| Compound | Space group | System | Method | Remark | Result | experiment |
|---|---|---|---|---|---|---|
| Sn3S2Se4 | P3m1 | - | rev-vdW-DF2 | - | formation enthalpy -0.39 eV/atom | - |
| tetragonal Cd-Sc-Zr compound CdSc<sub>2</sub>Zr | #123 | - | WC | - | average DOS within approximately ±0.2 eV of the Fermi level 1.071 states/eV per atom | - |
| orthorhombic magnesium tin zinc oxide (MgSn<sub>3</sub>Zn<sub>2</sub>O<sub>6</sub>) | #35 | - | rev-vdW-DF2 | - | orientationally averaged effective hole mass (harmonic average) 0.934 m0 | - |
| monoclinic BaSbO<sub>3</sub> | #12 | - | GGA-PBEsol | doubtful | average electron effective mass 0.27 m0 | - |
| monoclinic C<sub>14</sub>H<sub>8</sub>S<sub>6</sub> | #14 | under 2 GPa pressure | DD-RSH-CAM | - | calculated lowest direct bandgap 2.542 eV | - |
| tetragonal ordered In<sub>0.8</sub>Ga<sub>0.2</sub>N | #87 | under uniaxial strain of -0.8% in the [100] direction | MACE-MPA-0 (machine-learned potential) | - | cell volume per atom 12.3 Å3/atom | - |
| hexagonal ordered Ge<sub>1.5</sub>Si<sub>1.5</sub>N<sub>4</sub> | #174 | - | PBEsol+D3 | - | calculated lowest direct bandgap 3.426 eV | - |
| rhombohedral As<sub>2</sub>O<sub>3</sub> | #160 | - | r²SCAN+D3(BJ) | - | orientationally averaged effective hole mass (harmonic average) 1.168 m0 | - |
| tetragonal Zr-Ir-In compound Zr<sub>5</sub>IrIn<sub>4</sub> | #123 | - | r²SCAN | - | formation enthalpy -0.53 eV/atom | - |
| tetragonal PbSi<sub>3</sub>C<sub>2</sub>Ge<sub>2</sub> | #115 | - | DFT-LDA | doubtful: it includes the strain energy of another functional's geometry | formation enthalpy 0.11 eV/atom | - |
| CdCoO2 | P4/mmm | - | DFT-LDA | doubtful: it includes the strain energy of another functional's geometry | formation enthalpy -0.72 eV/atom | - |
| orthorhombic Ni-Pd-Sn compound Ni<sub>2</sub>PdSn | #40 | under 4 GPa pressure | HSE | - | cell volume per atom 13.5 Å3/atom | - |
| monoclinic Rb<sub>2</sub>KNaCu<sub>2</sub>Sb<sub>2</sub> | #6 | - | GGA-PBEsol | doubtful: it relaxed to a cell whose proportions differ from the given one's by over 8% | orientationally averaged effective hole mass (harmonic average) 0.550 m0 | - |
| CuSnBi2 | I-42d | - | GGA-PBEsol | - | average DOS within approximately ±0.2 eV of the Fermi level 0.509 states/eV per atom | - |
| cubic Pb<sub>6</sub>SiSe<sub>8</sub> | #216 | - | HSE12 | - | calculated electronic band gap 2.70 eV | - |
| orthorhombic GaSCl | #38 | biaxially strained by +1.5% in the (001) plane, cell otherwise fixed | HSE06+BSE | - | binding energy E<sub>b</sub> of the lowest-energy direct exciton 0.931 eV; energy of the first bright exciton 3.507 eV; 589 nm refractive index with excitonic contributions included 2.143 | - |
| monoclinic Mg<sub>2</sub>Ge<sub>2</sub>S<sub>3</sub>Se | #12 | lattice parameters set to Mg<sub>2</sub>Mn<sub>2</sub>S<sub>3</sub>Se values | HLE17 | - | calculated electronic band gap 1.08 eV | - |
| tetragonal Hf-Au compound HfAu<sub>2</sub> | #139 | under 3 GPa pressure | WC | - | average DOS within approximately ±0.2 eV of the Fermi level 0.484 states/eV per atom; mean Fermi velocity ⟨v<sub>F</sub>⟩ 2.969 10⁵ m/s | - |
| hexagonal Mn-Co compound MnCo<sub>3</sub> | #194 | biaxially strained by -1% in the (0001) plane | GGA-PBEsol | doubtful | spin polarisation of the electronic states near the Fermi level 42.33 % | - |
| triclinic C<sub>9</sub>H<sub>7</sub>As<sub>3</sub> | #2 | - | CAM-B3LYP | - | calculated electronic band gap 4.12 eV | - |
| orthorhombic mercury bromide (HgBr<sub>2</sub>) | #36 | under 3 GPa pressure | GW (G0W0 from PBE) | - | calculated lowest direct bandgap 2.425 eV | HgBr2 (Cmc21) at ambient pressure: band gap = 3.6 eV |
| hexagonal cerium palladium silicide (CePdSi) | #194 | - | r²SCAN | - | calculated electronic band gap 0.00 eV | - |
| tetragonal Sr-Ni-Sn compound SrNiSn<sub>3</sub> | #107 | - | GGA-PBEsol | - | average DOS within approximately ±0.2 eV of the Fermi level 0.346 states/eV per atom | - |
| trigonal Cd<sub>5</sub>ZnS<sub>3</sub>Se<sub>3</sub> | #156 | - | Stillinger-Weber (force field) | - | cell volume per atom 25.3 Å3/atom | - |